Computed values

MgGa<sub>2</sub>SiN<sub>4</sub> (#121) by SevenNet-0 (machine-learned potential) => volume 11.2 Å³/atom
VCu3 (P4/mmm) by DFT-r2SCAN => formation energy 0.06 eV/atom
LiCrTe<sub>2</sub> (lithium chromium telluride) (#166) by DFT-PBEsol => formation energy -0.29 eV/atom
BaFe<sub>2</sub>P<sub>4</sub>O<sub>14</sub> (#15) by PBEsol+SOC (remark: not the ground state) => largest spin moment on one atom 4.086 μB, largest orbital moment on one atom, in size 0.018 μB
MgCuCl3 (R-3) by DFT-PBEsol => electron effective mass 0.41 m_e
intermetallic TaMnAl<sub>2</sub> (#123) by DFT-HSE06 (remark: doubtful: it relaxed to a cell whose proportions differ from the given one's by over 8%) => bulk modulus 109 GPa
MgAg<sub>2</sub>TiSe<sub>4</sub> (magnesium silver titanium selenide) (#82) by DFT-HSE06 => computed band gap 2.07 eV
intermetallic TaMoCo<sub>5</sub>Rh (#123) by DFT (LDA) => density of states within about 0.2 eV of the Fermi level 0.972 states/eV per atom
RbTaF<sub>6</sub> (rubidium tantalum fluoride) (#166) by DFT-r2SCAN => median energy of the optical transitions 12.86 eV
intermetallic Co<sub>6</sub>NiTa<sub>2</sub>V<sub>2</sub> (#156) by BEEF-vdW => volume 12.7 Å³/atom
Au<sub>2</sub>ZnSiS<sub>3</sub>Se (#8) by PET-OMat-S (machine-learned potential) => formation energy -0.32 eV/atom
Mn<sub>2</sub>Zr<sub>2</sub>CGe<sub>2</sub> (#139) by DFT-PBEsol => density of states within about 0.2 eV of the Fermi level 0.638 states/eV per atom, spin polarisation near the Fermi level -12.73 %, largest spin moment on one atom 1.019 μB, magnetocrystalline anisotropy (positive for an easy axis) 0.032 meV/atom, magnetocrystalline anisotropy per volume (positive for an easy axis) 0.369 MJ/m³, orbital moment of the most magnetic element 0.014 μB